Ti3GeO8 (C222)
functional: HSE06 with spin-orbit coupling where it matters, at 300 K
HSE06 electron DOS mass: 1.59 m0

(102)-oriented CuNi2Ti surface (Pmmn), treated as non-magnetic
functional: r2SCAN+rVV10
work function: 4.55 eV

Cu3KS2 (C2/m)
functional: r2SCANh
total magnetic moment per atom: 0.00 μ_B/atom

NaBa4Al2B8O18Br3 (P42nm)
functional: r²SCAN
total magnetic moment per atom: 0.00 μ_B/atom